{"formula": "HfTiSe4", "sg": "C2/m", "xc": "r²SCAN+rVV10", "average Bader volume per Hf atom [Å³]": 12.8, "average Bader volume per Ti atom [Å³]": 9.7, "average Bader volume per Se atom [Å³]": 29.9}
{"formula": "monoclinic AcKTe2O8", "sg": "C2/m", "xc": "DFT (r2SCAN)", "average Bader volume per K atom [Å³]": 20.5, "average Bader volume per Ac atom [Å³]": 21.4, "average Bader volume per Te atom [Å³]": 9.2, "average Bader volume per O atom [Å³]": 15.6}
{"formula": "tetragonal InRu3Y4", "sg": "P4/mmm", "xc": "DFT (r2SCAN)", "average Bader volume per Y atom [Å³]": 15.1, "average Bader volume per Ru atom [Å³]": 27.2, "average Bader volume per In atom [Å³]": 27.4}
{"formula": "monoclinic Zn2Cu2Pd7", "sg": "C2/m", "xc": "DFT (r2SCAN)", "average Bader volume per Pd atom [Å³]": 16.1, "average Bader volume per Cu atom [Å³]": 11.3, "average Bader volume per Zn atom [Å³]": 10.5}
{"formula": "tetragonal Zn2Ir4FeHf", "sg": "P4/mmm", "xc": "DFT (r2SCAN)", "average Bader volume per Hf atom [Å³]": 11.1, "average Bader volume per Fe atom [Å³]": 9.4, "average Bader volume per Ir atom [Å³]": 18.7, "average Bader volume per Zn atom [Å³]": 10.1}
{"formula": "monoclinic Zn2Y5", "sg": "C2/c", "xc": "DFT (r2SCAN)", "average Bader volume per Y atom [Å³]": 23.5, "average Bader volume per Zn atom [Å³]": 39.2}
{"formula": "cubic YLiCs2Br6", "sg": "Fm-3m", "xc": "r²SCAN+rVV10", "average Bader volume per Cs atom [Å³]": 38.6, "average Bader volume per Li atom [Å³]": 3.9, "average Bader volume per Y atom [Å³]": 14.4, "average Bader volume per Br atom [Å³]": 39.0}
{"formula": "MgHf2Rh3", "sg": "P4/mmm", "xc": "DFT (r2SCAN)", "average Bader volume per Mg atom [Å³]": 5.6, "average Bader volume per Hf atom [Å³]": 12.8, "average Bader volume per Rh atom [Å³]": 22.7}
{"formula": "CaSnSb2", "sg": "I4/mcm", "xc": "r²SCAN+rVV10", "average Bader volume per Ca atom [Å³]": 15.5, "average Bader volume per Sn atom [Å³]": 25.2, "average Bader volume per Sb atom [Å³]": 37.4}
{"formula": "orthorhombic In6Ba4O13", "sg": "Iba2", "xc": "DFT (r2SCAN)", "average Bader volume per Ba atom [Å³]": 23.4, "average Bader volume per In atom [Å³]": 13.1, "average Bader volume per O atom [Å³]": 14.7}
{"formula": "NiZrF6", "sg": "R-3", "xc": "r²SCAN+U", "average Bader volume per Ni atom [Å³]": 8.7, "average Bader volume per Zr atom [Å³]": 9.9, "average Bader volume per F atom [Å³]": 15.6}
{"formula": "orthorhombic OsNpCsO6", "sg": "Imma", "xc": "DFT (r2SCAN)", "average Bader volume per Cs atom [Å³]": 37.6, "average Bader volume per Np atom [Å³]": 14.2, "average Bader volume per Os atom [Å³]": 10.5, "average Bader volume per O atom [Å³]": 14.5}
{"formula": "orthorhombic BiSn2Pd8", "sg": "Immm", "xc": "DFT (r2SCAN)", "average Bader volume per Pd atom [Å³]": 17.3, "average Bader volume per Sn atom [Å³]": 16.1, "average Bader volume per Bi atom [Å³]": 19.0}
{"formula": "tetragonal GaCu4Pt5", "sg": "P4/mmm", "xc": "DFT (r2SCAN)", "average Bader volume per Pt atom [Å³]": 17.2, "average Bader volume per Cu atom [Å³]": 10.1, "average Bader volume per Ga atom [Å³]": 9.8}
{"formula": "hexagonal CuYbGe", "sg": "P63/mmc", "xc": "DFT (r2SCAN)", "average Bader volume per Yb atom [Å³]": 15.9, "average Bader volume per Cu atom [Å³]": 17.1, "average Bader volume per Ge atom [Å³]": 24.3}
{"formula": "Pd3PtZn6", "sg": "P21/m", "xc": "DFT (r2SCAN)", "average Bader volume per Pd atom [Å³]": 17.0, "average Bader volume per Pt atom [Å³]": 19.0, "average Bader volume per Zn atom [Å³]": 11.8}
{"formula": "Sr3AgPtO6", "sg": "R-3c", "xc": "DFT (r2SCAN)", "average Bader volume per Ag atom [Å³]": 18.3, "average Bader volume per Sr atom [Å³]": 16.1, "average Bader volume per Pt atom [Å³]": 11.4, "average Bader volume per O atom [Å³]": 13.1}
{"formula": "Ba5IrBr5", "sg": "C2/m", "xc": "r²SCAN+rVV10", "average Bader volume per Ba atom [Å³]": 30.2, "average Bader volume per Ir atom [Å³]": 49.0, "average Bader volume per Br atom [Å³]": 44.0}
{"formula": "monoclinic VTe3", "sg": "P21/m", "xc": "r²SCAN+rVV10", "average Bader volume per V atom [Å³]": 11.8, "average Bader volume per Te atom [Å³]": 33.3}
{"formula": "tetragonal ZrInBa2O6", "sg": "P4/mmm", "xc": "DFT (r2SCAN)", "average Bader volume per Ba atom [Å³]": 22.9, "average Bader volume per In atom [Å³]": 10.7, "average Bader volume per Zr atom [Å³]": 9.9, "average Bader volume per O atom [Å³]": 14.0}
{"formula": "monoclinic C4H4BrN2O3Rb", "sg": "P21/c", "xc": "r²SCAN+rVV10", "average Bader volume per Rb atom [Å³]": 27.1, "average Bader volume per C atom [Å³]": 5.8, "average Bader volume per O atom [Å³]": 18.4, "average Bader volume per N atom [Å³]": 13.7, "average Bader volume per H atom [Å³]": 4.0, "average Bader volume per Br atom [Å³]": 41.1}
{"formula": "RbK2Cu3Sb2", "sg": "R-3m", "xc": "r²SCAN+rVV10", "average Bader volume per Rb atom [Å³]": 29.8, "average Bader volume per K atom [Å³]": 21.4, "average Bader volume per Cu atom [Å³]": 22.3, "average Bader volume per Sb atom [Å³]": 42.5}
{"formula": "tetragonal SrCl2F8", "sg": "I422", "xc": "DFT (r2SCAN)", "average Bader volume per Sr atom [Å³]": 16.8, "average Bader volume per Cl atom [Å³]": 13.7, "average Bader volume per F atom [Å³]": 15.1}
{"formula": "rhombohedral Sc8Ge3Te4S", "sg": "R-3m", "xc": "DFT (r2SCAN)", "average Bader volume per Sc atom [Å³]": 11.9, "average Bader volume per Ge atom [Å³]": 31.8, "average Bader volume per Te atom [Å³]": 36.9, "average Bader volume per S atom [Å³]": 27.9}